Mg2AgAu2 [C2/m] by r2SCAN meta-GGA → imaginary dielectric function ε_2 (interband only) at 0.5 eV 58, imaginary dielectric function ε_2 (interband only) at 0.75 eV 40, imaginary dielectric function ε_2 (interband only) at 1 eV 23, imaginary dielectric function ε_2 (interband only) at 1.25 eV 15, imaginary dielectric function ε_2 (interband only) at 1.5 eV 13, imaginary dielectric function ε_2 (interband only) at 2 eV 13
YTiCo11 [Imm2] by r2SCAN meta-GGA → calculated E_gap 0.00 eV
tavorite LiMg(SO₄)F by r2SCAN meta-GGA → C45 5.5 GPa, C46 3.1 GPa, C56 -0.6 GPa
Ca2YRh [Amm2] by r2SCAN+rVV10 → DOS at the Fermi level 0.58 per eV per atom
GdGaI [P-3m1, No. 164] by HSE06 hybrid DFT → calculated E_gap 0.00 eV
C₉H₁₅NO₂ [P1, No. 1] by r2SCAN+rVV10 → carbon 2p occupation number per atom 2.8, centroid of the occupied C 2p PDOS (E_VBM = 0) -4.53 eV, hydrogen 1s occupation number per atom 0.7, centroid of the occupied H 1s PDOS (E_VBM = 0) -4.77 eV, oxygen 2p occupation number per atom 4.6, centroid of the occupied O 2p PDOS (E_VBM = 0) -3.01 eV
C₁₃H₁₄F₃NO₃ [P2₁, No. 4] by r2SCAN+rVV10 → energy spacing of the two uppermost valence bands 0.03 eV
MgGaRhO₄ [Imma, No. 74] by r2SCAN meta-GGA → mean atoms-in-molecules (AIM) charge on Mg 1.76 e, mean atoms-in-molecules (AIM) charge on Ga 1.92 e, mean atoms-in-molecules (AIM) charge on Rh 1.34 e, mean atoms-in-molecules (AIM) charge on O -1.26 e
Sc₂Pt₄GaAl [P-3m1, No. 164] by r2SCAN meta-GGA → C11 230 GPa, C12 157 GPa, C13 119 GPa, C33 233 GPa, C44 50.5 GPa, C14 1.7 GPa
Ca2In [Pnma] by r2SCAN meta-GGA → average atomic basin volume of calcium from Bader analysis 17.8 Å³, average atomic basin volume of indium from Bader analysis 60.8 Å³
tetragonal Zr₂Fe by r2SCAN meta-GGA → absorption cross section per unit volume of a small sphere in water from 400 to 700 nm 15 μm²/μm³, absorption cross section per unit volume of a small sphere in water from 700 to 1350 nm 4.2 μm²/μm³
AcAlV₂O₈ [P-3m1, No. 164] by r2SCAN meta-GGA → nearest-neighbour V–O distance 1.67 Å, nearest-neighbour Al–O distance 1.88 Å, nearest-neighbour Ac–O distance 2.63 Å